a free-standing (100) film of 4 cation layers cut from monoclinic (P21/c) HfO2, bare by r2SCAN+rVV10 (remark: not checked against measurements) => spacing between cation layers 1 and 2 (counted from the surface, mean of both faces) 2.184 Å, spacing between cation layers 2 and 3 (counted from the surface, mean of both faces) 2.790 Å
a free-standing (211) film of 5 cation layers cut from antipolar orthorhombic (Pbca) Hf0.5Zr0.5O2, indexed on a 10.0 × 5.2 × 5.1 Å cell, Hf and Zr in alternate planes, with 8 H2O taken up on each face per 90 Å² cell by r2SCAN+rVV10 (remark: not checked against measurements; some molecules are loosely bound and turn easily; sensitive to the arrangement of H) => spacing between cation layers 1 and 2 (counted from the face with the higher vacuum level) 2.938 Å, spacing between cation layers 2 and 3 (counted from the face with the higher vacuum level) 2.948 Å, spacing between cation layers 3 and 4 (counted from the face with the higher vacuum level) 2.948 Å, spacing between cation layers 4 and 5 (counted from the face with the higher vacuum level) 2.943 Å
isolated slab with 6 metal-atom layers built from bulk ferroelectric Pca21 ZrO$_{2}$ in the (010) orientation, polar axis c, with 2 HF taken up on each face per 27 Å² cell by r2SCAN+rVV10 (remark: not checked against measurements; sensitive to the arrangement of H) => spacing between cation layers 1 and 2 (counted from the face with the higher vacuum level) 2.485 Å, spacing between cation layers 2 and 3 (counted from the face with the higher vacuum level) 2.680 Å, spacing between cation layers 3 and 4 (counted from the face with the higher vacuum level) 2.392 Å, spacing between cation layers 4 and 5 (counted from the face with the higher vacuum level) 2.675 Å, spacing between cation layers 5 and 6 (counted from the face with the higher vacuum level) 2.499 Å